silicon vacancy near the interface between SiO<sub>2</sub> and Si<sub>0.75</sub>Ge<sub>0.25</sub>(110) strained to the Si lattice, in the Si<sub>0.75</sub>Ge<sub>0.25</sub>, 4.5 Å away from interface 2, site bonded to 1 germanium and 3 silicon atoms | hybrid DFT (HSE06) (remark: one site in one model; a broken-symmetry spin state) | total spin magnetization in charge state 0 0.00 μ_B | d<sub>min</sub>(Si-Ge) across the vacancy, q = 0 2.75 angstrom | Hirshfeld spin on the main spin-bearing atom, Si, q = 0 -0.53 μ_B
MeSH adsorbed on bare NiAl(110), coverage 1.08 per nm², intact | RPBE | shortest S-Ni bond length between adsorbate and surface 2.32 angstrom